Calculated properties

With r²SCAN, we obtain for rhombohedral barium sulfite (R3m, #160) a clamped-ion permittivity ε_∞ computed with the r2SCAN functional of 3.04.
Calculations on orthorhombic CdIn₂GeN₄ (Cmc2₁, #36) with r²SCAN yield a clamped-ion permittivity ε_∞ computed with the r2SCAN functional of 7.95.